Computed values

With ωB97M-V//ωB97X-D3(BJ), we obtain for the gas-phase ion-pair formation e⁻ + Sn(Me-amd)2 → Sn(Me-amd)⁺ + Me-amd⁻ + e⁻ (Me-amd: N,N'-dimethylacetamidinato) (remark: not checked against measurements) a thermodynamic threshold energy at 0 K of 7.05 eV.

Calculations on the gas-phase ion-pair formation e⁻ + Si(OMe)2(OiPr) → Si(OMe)(OiPr)⁺ + OCH3⁻ + e⁻ with CCSD(T)//ωB97X-D3(BJ) (remark: not checked against measurements) yield a thermodynamic threshold energy at 0 K of 9.71 eV.

Calculations on the gas-phase dissociative ionization e⁻ + AsH(NEtMe)2 → AsH(NEtMe) + NEtMe⁺ (rearranged) + 2 e⁻ with ωB97M-V//ωB97X-D3(BJ) (remark: not checked against measurements) yield a thermodynamic threshold energy at 0 K of 7.45 eV.

With CCSD(T)//ωB97X-D3(BJ), we obtain for the gas-phase dissociative electron attachment e⁻ + SiCl3(OAc) → SiCl2(OAc) + Cl⁻ (remark: not checked against measurements) a thermodynamic threshold energy at 0 K of 1.26 eV.